First-principles data

gaseous Nb(CF3)Cl4, name: tetrachloro(trifluoromethyl)niobium | binary-encounter-Bethe (BEB) theory on Hartree-Fock orbitals with an ωB97M-V threshold (remark: not checked against measurements) | maximum of the total ionization cross section σ_ion(E) for electron collisions: 18.6 Å² | electron energy at the peak of the ionisation cross section: 86 eV
gaseous AlMe2(StBu), name: (tert-butanethiolato)dimethylaluminium | binary-encounter-Bethe (BEB) theory on Hartree-Fock orbitals with an ωB97M-V threshold (remark: this method missed its lab check) | maximum of the total ionization cross section σ_ion(E) for electron collisions: 23.2 Å²
gaseous Sn(CH2Ph)Cl3, name: (benzyl)trichlorotin | binary-encounter-Bethe (BEB) theory on Hartree-Fock orbitals with an ωB97M-V threshold (remark: this method missed its lab check) | maximum of the total ionization cross section σ_ion(E) for electron collisions: 26.5 Å²
gaseous GaBr3(PMe3), name: tribromo(trimethylphosphine)gallium | binary-encounter-Bethe (BEB) theory on G0W0 levels//ωB97X-D3(BJ) (remark: this method missed its lab check) | maximum of the total ionization cross section σ_ion(E) for electron collisions: 28.7 Å²